First-principles data

* Au5Cu, (010) film, about 8 Å thick ({11-20} on the underlying hexagonal axes), with Pd for the outermost Au: HSE06 work function 4.91 eV